r²SCAN gives a Ga atom (bonded to 4 O; 3.73 Å from the defect) at an O vacancy holding one H (charge +1; as H on metal; the missing O was bonded to 3 In and 1 Zn; nearest metals Zn at 1.8 Å, In at 2.2 Å, In at 2.3 Å, In at 2.5 Å and Zn at 3.0 Å) in InGaZnO$_{4}$ (amorphous) (remark: not checked against measurements; a learned potential made the glass; without the cell's charged background, about 0.2 eV higher per unit of positive charge; with the core hole its sign may differ) an initial-state Ga 1s binding-energy shift (relative to its element's mean in the defect-free film) of -0.08 eV and an initial-state Ga 1s binding-energy shift (relative to the same atom without the defect) of 0.04 eV.